{"formula": "B18O21N4", "sg": "R32, No. 155", "xc": "DFT-HSE06", "magnetic moment [μB/atom]": 0.00}
{"formula": "MnTiN2", "sg": "I-42d, No. 122", "xc": "DFT-r2SCAN", "magnetic moment [μB/atom]": 0.00}
{"formula": "HfCuSn", "sg": "P63mc, No. 186", "xc": "DFT-r2SCAN", "magnetic moment [μB/atom]": 0.00}
{"formula": "orthorhombic yttrium fluoride", "sg": "Pnma, No. 62", "xc": "DFT-r2SCAN", "magnetic moment [μB/atom]": 0.00}
{"formula": "Li3Ti5Co3Ni2Ge5", "sg": "I-4m2, No. 119", "xc": "DFT-r2SCAN", "magnetic moment [μB/atom]": 0.00}
{"formula": "Cu2MgS3", "sg": "Cc, No. 9", "xc": "DFT-r2SCAN", "magnetic moment [μB/atom]": 0.00}
{"formula": "Sr4Ge3O10", "sg": "I4/mmm, No. 139", "xc": "DFT-r2SCAN", "magnetic moment [μB/atom]": 0.00}
{"formula": "SnSi2N2", "sg": "Cmc21, No. 36", "xc": "DFT-r2SCAN", "magnetic moment [μB/atom]": 0.00}